Simulation summary

clean Si(001)-2x1, rebonded SB-stepped, reaction Ge2H6(g) → Ge2H5* + H* (dissociative adsorption) at two neighbouring rebonded atoms at a step's foot (bare Si and bare Si), 4.73 nm² slab cell / r2SCAN+rVV10 (remark: this method missed its lab check on barriers; a structure isn't fully relaxed; the steps were kept buckled, though a level form with spins is lower in some methods) / reverse barrier 2.13 eV
a-SiO2 with 4.1 F/nm², etch step (*O)2SiF2 + F(g) → (*O)SiF3 + *O• (F• breaking the Si-O back bond, from the Si side), bonded neighbors of one Si in the initial state: F (1.56 Å), F (1.58 Å), O (1.60 Å), O (1.61 Å), lateral cell area 1.45 nm² / rev-vdW-DF2//r2SCAN+rVV10 (remark: r2SCAN+rVV10 missed its lab check on barriers; one patch of a glass that a learned potential made; one site of one small amorphous model; semilocal DFT tends to lower or remove radicals' barriers; the saddle covers only a later part of the step; the saddle covers only part of the step; the surface is metastable, as it has a lower form) / reverse barrier 0.30 eV
C DB with three Si nearest neighbours near the interface of SiO2/4H-SiC, polar faces, 0.8 Å into the 4H-SiC from interface 2, the C face, (000-1), of 4H-SiC against SiO2, total charge +1, reaction: C-H → bare C + H in a nearby bond / HISS (remark: one path at one site in one model; the bonds that change differ from those named; the same calculation in HSE06 missed its lab check) / reverse barrier 1.22 eV